Calculated properties

compound & space group & case & functional & remark & result \\
\hline
In-Ga-Zn oxide (amorphous, 1:4:1 metal atomic ratio) & - & Ga atom (bonded to 5 O; to 6 O without the defect; 2.07 Å from the defect) at an O vacancy (charge +2; the missing O was bonded to 1 In and 3 Ga; nearest metals Ga at 2.1 Å, Ga at 2.2 Å, Ga at 2.3 Å, In at 2.5 Å and Ga at 3.1 Å) & r2SCAN & not checked against measurements; a learned potential made the glass; includes a lasting rearrangement of the glass; without the cell's charged background, about 0.2 eV higher per unit of positive charge; with the core hole its sign may differ & initial-state chemical shift of the Ga 1s binding energy from its mean in the defect-free film 0.34 eV; Ga 1s binding energy shift without final-state effects, relative to the same atom in the absence of the defect -0.01 eV \\
gas-phase formation of MoH₂F₄ and HF from MoHF₅ and H₂ by protonolysis & - & - & CCSD(T)//ωB97X-D3(BJ) & the same calculation in ωB97M-V missed its lab check on transition metals' reaction enthalpies; a species has a lower, rearranged form & enthalpy of reaction at 298 K 30.8 kJ/mol \\
MoSi₂ & I4/mmm, #139 & osmium interstitial & PBEsol on r²SCAN geometries & not checked against measurements; may not be converged with the cell's size & dissolution energy of Os, referenced to bulk Os 6.49 eV \\
α-Al2O3 & R-3c & Mg on Al's site next to interstitial Cu, charge +1, spin 1/2, about C1 symmetry, nucleus: Mg with 6 O at 1.91 to 2.08 Å and 1 Cu at 2.20 Å, part of the defect, 2.2 Å from the atom with the most spin & HSE06 & the isotropic part lacks core polarization & smallest-magnitude principal value of the ²⁵Mg hyperfine tensor 0.91 MHz; magnesium-25 hyperfine interaction along the principal axis of second-strongest coupling 1.54 MHz; largest-magnitude principal value of the ²⁵Mg hyperfine tensor 1.66 MHz \\
beta-Ga₂O₃ & - & indium-on-gallium substitution neighboring a silicon-on-gallium substitution, charge +1, on the Ga site with 6 O at 1.94 to 2.07 Å and the Ga site with 4 O at 1.84 to 1.87 Å & r2SCAN & - & Bader charge of one O atom 3.7 Å from the defect center -1.31 e; Bader charge of one Ga atom 3.9 Å from the defect center 2.00 e; Bader charge of one Ga atom 4.0 Å from the defect center 1.92 e; Bader charge of one Ga atom 4.2 Å from the defect center 2.00 e; Bader charge of one Ga atom 4.7 Å from the defect center 2.00 e \\
ZrO₂:Ce (Pca2₁, Ce on 6.25% of cation sites) & - & (111) film at +1% biaxial strain, one quasi-random Zr30Ce2O64 cell, lowest unconstrained path found for polarization reversal in 32 formula units & LDA & not checked against measurements; its saddle is one of uniform reversal & polarization switching barrier 23.0 meV per formula unit \\
fivefold-coordinated site on GaF₃(011̄2) & - & ligand transfer F* + B(CH3)3 → CH3* + BF(CH3)2, which hands CH3 to a top Ga atom (originally bonded to 5 F), 2.01 nm² cell & RPBE//r²SCAN+rVV10 & r2SCAN+rVV10 missed its lab check on barriers; a lower path may exist; a more strongly bound state lies off this path & overall energy barrier, desorption included (largest energy rise from any state to any later state) 0.67 eV \\
HfNBr₃(ads) → HfNBr₂(ads) + Br(ads) on HfN(100) with mixed Hf/N termination & - & - & rev-vdW-DF2 & - & transition-state Hf–Br bond length for the bond being broken 4.38 Å; magnitude of the imaginary frequency at the transition state in the rigid-slab approximation 13 1/cm; Q_ads^TS (Bader, net) -1.48 e; ZPE(TS) − ZPE(reactant state) -0.01 eV \\